## P at the Σ5 CSL twist boundary on the (001) plane of fcc Cu, with 1.56 solute atoms per square nanometre
GGA-PBEsol results
remark: the same calculation in r2SCAN missed its lab check
segregation energy from its most stable site in bulk Cu (negative if bound) (most stable site): -0.47 eV